HSE06@PBE run on HfZr3S8 [P-43m, no. 215] finished: calculated bandgap energy = 2.09 eV
DFT-LDA run on HfSiO4 [I41/amd], +4.5% shear strain between [110] and [001] finished: calculated bandgap energy = 5.22 eV [measured: unstrained HfSiO4 (amorphous): band gap 6.0 eV]
HSE06 hybrid DFT run on NaBiTe2 [I41/amd], +6.75% shear strain between [110] and [001] (remark: doubtful: the cells may differ in a second way, such as a distortion that only some of them made, so their differences needn't come from the stated change) finished: calculated bandgap energy = 0.95 eV
GLLB-SC run on GeSnSe4, 2D sheet, +0.8% biaxial strain in its plane finished: calculated bandgap energy = 0.76 eV
DFT-LDA run on Hf2SnGeO8 [Cmmm, no. 65], +1% biaxial strain in the (001) plane, other dimensions held finished: calculated bandgap energy = 1.76 eV
GW (G₀W₀@PBE) run on Tl3VSe4 [I-43m, no. 217] finished: calculated bandgap energy = 2.50 eV
GGA-PBE run on In2CTe [R-3m] finished: calculated bandgap energy = 0.00 eV
GGA-PBEsol run on Hf3CN2 [C2/m, no. 12], -3% biaxial strain in the (001) plane, other dimensions held finished: calculated bandgap energy = 0.00 eV
GGA-PBE run on MnFe2Co3 [Cmmm, no. 65] finished: calculated bandgap energy = 0.00 eV
r²SCAN+rVV10 run on Mo2V2S7Se [P3m1] finished: calculated bandgap energy = 0.00 eV
HSE06@PBE run on HfO2 [Pca21], +0.5% uniaxial strain along [100] finished: calculated bandgap energy = 6.24 eV [measured: HfO2 (phase not stated): band gap 6.0 eV (gate oxide)]
MS2 run on ZrGeO4 [Pmn2_1, no. 31] finished: calculated bandgap energy = 2.23 eV
HSE06 hybrid DFT run on SiGe [Pmma] finished: calculated bandgap energy = 0.95 eV [measured: Si0.5Ge0.5 (alloy, amorphous): optical gap 1.45 eV (film, hydrogenated a-Si,Ge:H, about 50 at.% Ge, glow discharge, Tauc plot)]
DFT-LDA run on Ga4As3Bi [Pmm2, no. 25], at 6 GPa finished: calculated bandgap energy = 0.00 eV
r2SCAN meta-GGA run on Ba3TaPb2O9 [P4/mmm, no. 123] finished: calculated bandgap energy = 0.00 eV
GW (G₀W₀@PBE) run on InAlO3 [R32], +2.25% uniaxial strain along [0001] finished: calculated bandgap energy = 4.22 eV